A neutral Si-site vacancy (V_Si) (5-fold site) in CeIr2Si2 [P4/nmm, tetragonal] (30-atom cell) was studied in LDA, where its mean outward shift of the defect site's first shell of neighbours equals -0.050 Å and its largest shift of a host atom equals 0.098 Å.